Computed values

Within r2SCAN, bcc Ta (110) is found to have a work function Φ of 4.85 eV. Measurements on it find a work function of 4.8 eV (single crystal, (110) face, linear temperature fit extrapolated to 0 K, thermionic emission).